Computed values

bare Si(100) p(2×2) surface with tilted dimers, Si atom (in Cl2HSi; bonded to H and 2 Cl, and to Si of the surface) of reacted SiHCl3 (split into Cl2HSi (on Si) and Cl (on Si)), coverage 0.85 per nm² / HSE06 ΔSCF on r2SCAN+rVV10 geometries (remark: its lab check passed, but had no case like this; other products may be lower) / Si 2p3/2 core-electron binding energy (CEBE) from the adsorbate-free substrate's vacuum level on a scale anchored to one measured line: 106.82 eV / ΔBE(Si 2p3/2) vs. the substrate peak: 2.52 eV